Computed values

Ge(100)-(2×1) with mixed OH/H termination (one OH and one H on every dimer, all OH on a common side of the row) in which 3.1 OH/nm² have been swapped for F, reaction OH(surface) + HF(g) → F(surface) + H2O(g), lateral cell area of 1.28 nm²; HSE06//r2SCAN+rVV10 (remark: r2SCAN+rVV10 missed its lab check on metals); mean reaction energy between zero coverage and this coverage: -0.30 eV; mean ΔE_rxn from 2.3 nm⁻² up to this coverage: -0.32 eV
initially bare rutile-phase SnO2(110) with O replaced by Br (2 Br per O) at an areal density of 0.8 O nm⁻², reaction O(surface) + Br2(g) → 2 Br(surface) + 1/2 O2(g), lateral cell area of 1.29 nm²; rev-vdW-DF2//r2SCAN+rVV10 (remark: not checked against measurements; sensitive to the slab's thickness); mean reaction energy between zero coverage and this coverage: -0.68 eV
tetragonal SrTiO3(001) with a SrO top layer, originally bare, after O-to-Cl substitution of 2.5 O per nm² at 2 Cl per replaced O, reaction O(surface) + 2 HCl(g) → 2 Cl(surface) + H2O(g), lateral cell area of 1.21 nm²; r2SCAN+rVV10 (remark: not checked against measurements; a rebuilt layer, which a real surface needn't reach); mean reaction energy between zero coverage and this coverage: -3.12 eV; mean ΔE_rxn from 0.8 nm⁻² up to this coverage: -2.87 eV
diamond(111), with one H on each top C atom, after replacing 4.6 H per nm² by Cl, reaction H(surface) + 1/2 Cl2(g) → Cl(surface) + 1/2 H2(g), lateral cell area of 0.88 nm²; rev-vdW-DF2//r2SCAN+rVV10 (remark: r2SCAN+rVV10 missed its lab check on metals); mean reaction energy between zero coverage and this coverage: -0.28 eV
m-WO3(001), clean before modification, with 0.9 O nm⁻² converted to 2 F each, reaction O(surface) + F2(g) → 2 F(surface) + 1/2 O2(g), lateral cell area of 1.08 nm²; RPBE//r2SCAN+rVV10 (remark: not checked against measurements); mean reaction energy between zero coverage and this coverage: -3.43 eV
Si–Co–Si-terminated CoSi2(111) dosed from the pristine state to 0.9 adsorbed Cl per nm², reaction HCl(g) → Cl(surface) + 1/2 H2(g), lateral cell area of 1.10 nm²; RPBE//r2SCAN+rVV10 (remark: not checked against measurements); mean reaction energy between zero coverage and this coverage: -0.57 eV
hydroxylated monoclinic ZrO2(001) surface bearing 7.5 bridging OH/nm², after 3.7 OH/nm² were substituted by F, reaction OH(surface) + HF(g) → F(surface) + H2O(g), lateral cell area of 1.07 nm²; HSE06//r2SCAN+rVV10 (remark: not checked against measurements); mean reaction energy between zero coverage and this coverage: -0.49 eV; mean ΔE_rxn from 1.9 nm⁻² up to this coverage: -0.48 eV
HCl-exposed β-Si3N4(10-10) with 4.5 NH2/nm² and 4.5 NH/nm², after 3.0 HCl/nm² had adsorbed, reaction HCl(g) → HCl(surface, split or whole), lateral cell area of 1.32 nm²; RPBE//r2SCAN+rVV10 (remark: not checked against measurements); mean reaction energy between zero coverage and this coverage: -0.81 eV; mean ΔE_rxn from 1.5 nm⁻² up to this coverage: -0.71 eV
29.8 H/nm² adsorbed on the initially bare 4H-SiC (11-20) surface, reaction 1/2 H2(g) → H(surface), lateral cell area of 1.07 nm²; RPBE//r2SCAN+rVV10 (remark: r2SCAN+rVV10 missed its lab check on metals; a rebuilt layer, which a real surface needn't reach); mean reaction energy between zero coverage and this coverage: -0.54 eV; mean ΔE_rxn from 22.4 nm⁻² up to this coverage: -0.15 eV
H/Ag(111) with 13.9 H atoms nm⁻² adsorbed on the originally clean surface, reaction 1/2 H2(g) → H(surface), lateral cell area of 0.86 nm²; RPBE//r2SCAN+rVV10 (remark: r2SCAN+rVV10 missed its lab check); mean reaction energy between zero coverage and this coverage: 0.43 eV; mean ΔE_rxn from 10.4 nm⁻² up to this coverage: 0.70 eV
N-adsorbed RuAl(110) (θ = 12.0 N/nm², initially adsorbate-free surface), reaction 1/2 N2(g) → N(surface), lateral cell area of 1.00 nm²; r2SCAN+rVV10 (remark: this method missed its lab check; a rebuilt layer, which a real surface needn't reach; r2SCAN+rVV10's magnetism here may be an artefact); mean ΔE_rxn from 8.0 nm⁻² up to this coverage: -0.66 eV
initially bare W(110), after adsorbing 1.2 N per nm², reaction 1/2 N2(g) → N(surface), 0.85 nm² cell; RPBE//r2SCAN+rVV10 (remark: r2SCAN+rVV10 missed its lab check); mean reaction energy between zero coverage and this coverage: -1.54 eV
Cl/Au(100) with 8.9 Cl atoms nm⁻² adsorbed on the originally clean surface, reaction Cl(g) → Cl(surface), lateral cell area of 1.34 nm²; rev-vdW-DF2//r2SCAN+rVV10 (remark: r2SCAN+rVV10 missed its lab check; a rebuilt layer, which a real surface needn't reach); mean reaction energy between zero coverage and this coverage: -2.38 eV
initially bare α-MoO3(010), after replacing 3.1 O per nm² by S, reaction O(surface) + 1/2 S2(g) → S(surface) + 1/2 O2(g), lateral cell area of 1.29 nm²; HSE06//r2SCAN+rVV10 (remark: not checked against measurements; the slab may be too thin); mean reaction energy between zero coverage and this coverage: 1.61 eV
initially bare InP(110), after adsorbing 16.3 O per nm², reaction 1/2 O2(g) → O(surface), 1.47 nm² cell; rev-vdW-DF2//r2SCAN+rVV10 (remark: r2SCAN+rVV10 missed its lab check on metals; a rebuilt layer, which a real surface needn't reach); mean reaction energy between zero coverage and this coverage: -2.93 eV; mean ΔE_rxn from 12.2 nm⁻² up to this coverage: -2.80 eV
initially clean NbN(100) with 5.2 nm⁻² of N replaced, each by 3 Cl, reaction N(surface) + 3 HCl(g) → 3 Cl(surface) + NH3(g), lateral cell area of 0.78 nm²; RPBE//r2SCAN+rVV10 (remark: not checked against measurements; a rebuilt layer, which a real surface needn't reach; the slab may be too thin); mean reaction energy between zero coverage and this coverage: -1.12 eV; mean ΔE_rxn from 2.6 nm⁻² up to this coverage: -0.02 eV
surface obtained from the bare (111) face of bixbyite-structured Y2O3 by exchanging 6.2 O per nm² for 2 Br apiece, reaction O(surface) + 2 HBr(g) → 2 Br(surface) + H2O(g), lateral cell area of 1.94 nm²; RPBE//r2SCAN+rVV10 (remark: not checked against measurements; a rebuilt layer, which a real surface needn't reach); mean reaction energy between zero coverage and this coverage: -1.15 eV; mean ΔE_rxn from 4.6 nm⁻² up to this coverage: 0.04 eV
H-passivated Si(111) slab, one H per top Si atom, with 10.4 H per square nanometre adsorbed on it, reaction 1/2 H2(g) → H(surface), lateral cell area of 1.15 nm²; r2SCAN+rVV10 (remark: this method missed its lab check on metals; a rebuilt layer, which a real surface needn't reach); mean ΔE_rxn from 6.9 nm⁻² up to this coverage: 0.07 eV
α-quartz SiO2(10-10) with 7.6 vicinal silanols per nm², after adsorbing 3.1 HCl per nm², reaction HCl(g) → HCl(surface, split or whole), lateral cell area of 1.31 nm²; (RPA+rSE)@PBEsol//r2SCAN+rVV10 (remark: not checked against measurements); mean reaction energy between zero coverage and this coverage: -0.36 eV
O/Ir(100) with 0.9 O atoms nm⁻² adsorbed on the originally clean surface, reaction 1/2 O2(g) → O(surface), lateral cell area of 1.18 nm²; rev-vdW-DF2//r2SCAN+rVV10 (remark: r2SCAN+rVV10 missed its lab check); mean reaction energy between zero coverage and this coverage: -2.06 eV
initially bare rutile-phase GeO2(110) with O replaced by Br (2 Br per O) at an areal density of 1.9 O nm⁻², reaction O(surface) + Br2(g) → 2 Br(surface) + 1/2 O2(g), lateral cell area of 1.07 nm²; HSE06//r2SCAN+rVV10 (remark: not checked against measurements; sensitive to the slab's thickness); mean reaction energy between zero coverage and this coverage: 0.63 eV
Si0.5Ge0.5(100) with the buckled-dimer p(2×2) reconstruction, originally bare, with an adsorbed H density of 3.3 atoms nm⁻², reaction 1/2 H2(g) → H(surface), lateral cell area of 1.23 nm²; rev-vdW-DF2//r2SCAN+rVV10 (remark: r2SCAN+rVV10 missed its lab check on metals; one random arrangement of the alloy); mean reaction energy between zero coverage and this coverage: -0.64 eV; mean ΔE_rxn from 1.6 nm⁻² up to this coverage: -0.68 eV
F-adsorbed ZrN(100) (θ = 2.4 F/nm², initially adsorbate-free surface), reaction F(g) → F(surface), lateral cell area of 0.84 nm²; r2SCAN+rVV10 (remark: not checked against measurements); mean reaction energy between zero coverage and this coverage: -6.10 eV
initially clean GaN(10-10) with 3.0 nm⁻² of N replaced, each by 3 F, reaction N(surface) + 3/2 F2(g) → 3 F(surface) + 1/2 N2(g), lateral cell area of 0.99 nm²; r2SCAN+rVV10 (remark: not checked against measurements); mean reaction energy between zero coverage and this coverage: -11.25 eV